Within HSE06 on r2SCAN geometries, a Zn atom (bonded to 4 O; 3.83 Å from the defect) at an O vacancy (charge +2; the missing O was bonded to 1 In, 1 Ga and 2 Zn; nearest metals Zn at 1.9 Å, Ga at 2.1 Å, Zn at 2.5 Å, In at 3.0 Å and Ga at 3.1 Å) in amorphous InGaZnO4 (remark: such values missed their lab check; a learned potential made the glass) is found to have a ⁶⁷Zn NMR quadrupolar coupling parameter C_Q of 21.7 MHz.